Compound	System	Method	Remark	Result
a Si dangling bond (backed by two Si and one O) near the interface of HfO2/SiO2 on Si(001) (model 2)	0.5 Å into the Si from interface 4, the lower (001) face of Si against SiO2, total charge -1, reaction: Si-H → H in one of that atom's back bonds	HISS + transition-state theory with a kT/h prefactor	one path at one site in one model; a carrier stays in the bands, so the reacting atoms have another charge; the same calculation in HSE06 missed its lab check	log10(k<sub>forward</sub> [s⁻¹]), ZPE included, at 125 °C -15.1; log10(k<sub>forward</sub> [s⁻¹]), ZPE included, at 400 °C -3.4
clean bixbyite In<sub>2</sub>O<sub>3</sub>(111) surface	C atom (bonded to O and 2 C, and to O of the surface) of intact adsorbed acetylacetone (enol), adsorption density 0.56 nm⁻²	PBEsol ΔSCF on r²SCAN+rVV10 geometries	not checked against measurements; at best metastable, as a reacted form is lower	C 1s BE relative to C coordinated to O and 2 C in acetylacetone vapor (1.31, 1.38 and 1.49 Å from the adjacent heavy atoms) -0.02 eV